Calculated properties

When the (001) surface of HfZrO4 (space group P21/c) (5.4 Å film) is calculated with GGA-PBEsol, the calculated band gap is 3.58 eV.
When bismuth-site silicon (Si_{Bi}) in monoclinic bismuth tetratitanate (space group C2/m) (1/4 substitution) is calculated with DFT-LDA (remark: doubtful: it includes the strain energy of another functional's geometry), the substitution energy is -0.80 eV.
We ran GGA-PBEsol on the (110) surface of MgV2O6 (space group C2/m) (13.0 Å film) and found that its electron affinity is 5.28 eV.
Experimentally, bulk PbTe (rocksalt, Fm-3m) has a smallest direct gap of 0.32 eV (300 K, direct). When the (001) surface of rock-salt lead telluride (space group Fm-3m) (9.8 Å thick film) is calculated with HSE06 hybrid DFT, the calculated smallest direct gap is 1.318 eV.
We ran GGA-PBEsol on a neutral In-on-Ga antisite in InGaNAs (space group R3m) (28-atom cell) and found that its density of states within about 0.4 eV of the Fermi level is 0.302 states/eV per atom.
We ran vdW-DF2 on a sheet of 2H-WTe2 (space group P63/mmc) (4 layers) and found that its calculated smallest direct gap is 1.022 eV.
When the (010) surface of monoclinic LaYSc2O6 (space group Cm) (3.4 Å thick film) is calculated with DFT-LDA, the mean distance to the nearest neighbour is 2.002 Å, the distance between the film's outermost nuclei is 2.799 Å and the shortest distance between two atoms is 1.921 Å.
We ran r2SCAN+rVV10 on monoclinic ordered W0.25Mo0.75S1.25Se0.75 (space group Pm) and found that its lattice constant a is 5.576 Å, its lattice constant b is 3.224 Å, its lattice constant c is 12.78 Å, its density is 6.281 g/cm³, its mean distance to the nearest neighbour is 2.434 Å and its β of the conventional cell is 90.45 °.